Calculated properties

crystal & system & theory & remark & result \\
\hline
monoclinic β polymorph of Ga2O3 (C2/m) with O-site H doping (site fraction 2.78%, dopant density 1.6×10²¹/cm³) & neutral impurity under periodic boundary conditions, site surrounded by 3 Ga (1 being tetrahedral), site-symmetry group m (Cs), cell held at the undoped r2SCAN lattice, without spin-orbit coupling & LAK on r²SCAN geometries & not checked against measurements; another form is close in energy, and other methods may prefer it & number of conduction electrons per impurity atom 1 \\
InAs (F-43m) with Se on 3.12% of the As sites (5.6×10²⁰ cm⁻³) & periodic array of neutral dopants, at the undoped r2SCAN+rVV10 lattice, no spin-orbit coupling & TASK on r²SCAN geometries & not checked against measurements & number of conduction electrons per impurity atom 1 \\
heavily doped SiGe (F-43m) with 1.56% substitution of Ge by P ([P] = 3.7×10²⁰ cm⁻³) & ordered alloy phase, periodic dopants in the neutral charge state, undoped r2SCAN lattice vectors, spin-orbit effects omitted & TASK on r²SCAN geometries & not checked against measurements & number of conduction electrons per impurity atom 1 \\
monoclinic β polymorph of Ga2O3 (C2/m) with Ga-site Ge doping (site fraction 4.17%, dopant density 1.6×10²¹/cm³) & neutral impurity under periodic boundary conditions, site surrounded by 4 O, site-symmetry group m (Cs), cell held at the undoped r2SCAN lattice, without spin-orbit coupling & DFT (r2SCAN) & not checked against measurements; another form is close in energy, and other methods may prefer it & number of conduction electrons per impurity atom 1 \\
heavily doped SiGe (F-43m) with 1.56% substitution of Ge by Bi ([Bi] = 3.7×10²⁰ cm⁻³) & ordered alloy phase, periodic dopants in the neutral charge state, undoped r2SCAN lattice vectors, spin-orbit effects omitted & HSE06 on r²SCAN geometries & not checked against measurements & number of conduction electrons per impurity atom 1; calculated host bandgap before doping 1.092 eV \\
Si:Sb (Fd-3m, [Sb] = 3.9×10²⁰ cm⁻³, 0.781% of Si sites) & neutral dopants in a periodic supercell, undoped r2SCAN lattice parameters, without SOC & DFT (r2SCAN) & not checked against measurements & number of conduction electrons per impurity atom 1 \\
InGaZnO4 (space group R3m) doped with 1.4×10²¹ cm⁻³ W on 11.1% of the In sites & periodically doped crystal, Ga and Zn segregated by layer, neutral dopants in a Cs configuration, cell held at the pristine r2SCAN size and shape, no spin-orbit interaction & TASK on r²SCAN geometries & not checked against measurements; one dopant per cell can't show mixed charge states; dopant states pin the Fermi level, so the carrier count is an estimate & number of conduction electrons per impurity atom 0.17 \\
hexagonal SiC (4H, P6₃mc) with 3.0×10²¹ As atoms/cm³ occupying 6.25% of the Si positions & ordered array of neutral impurities on quasi-cubic (k) sites, 4 nearest-neighbor C, pure host's r2SCAN lattice, local symmetry 3m, spin-orbit coupling neglected & DFT (r2SCAN) & not checked against measurements; another form is close in energy, and other methods may prefer it & number of conduction electrons per impurity atom 1 \\
Si3Ge (P-4m2) with Sb on 0.694% of the Si sites (2.5×10²⁰ cm⁻³) & ordered alloy, periodic array of neutral dopants, site beside 2 Si and 2 Ge, at the undoped r2SCAN lattice, site symmetry mm2, no spin-orbit coupling & TASK on r²SCAN geometries & not checked against measurements; another form is close in energy, and other methods may prefer it & number of conduction electrons per impurity atom 1 \\
Cl-doped SnO2 (P42/mnm, 3.12% of O sites substituted, 1.7×10²¹ cm⁻³) & neutral dopants in a periodic supercell, undoped r2SCAN lattice parameters, C2v site symmetry, without SOC & DFT (r2SCAN) & not checked against measurements; another form is close in energy, and other methods may prefer it & number of conduction electrons per impurity atom 1 \\
In2O3 (Ia-3) at a substitutional Mo doping level of 1.9×10²¹/cm³ (6.25% of In positions) & dopants: neutral and periodic, site neighbors: 6 O, lattice: undoped r2SCAN, site symmetry: -3, SOC: off & DFT (r2SCAN) & not checked against measurements; another form is close in energy, and other methods may prefer it; one dopant per cell can't show mixed charge states; dopant states pin the Fermi level, so the carrier count is an estimate & number of conduction electrons per impurity atom 0.11 \\
Si:Te (Fd-3m, [Te] = 7.7×10²⁰ cm⁻³, 1.56% of Si sites) & neutral dopants in a periodic supercell, undoped r2SCAN lattice parameters, without SOC & LAK on r²SCAN geometries & not checked against measurements & number of conduction electrons per impurity atom 2 \\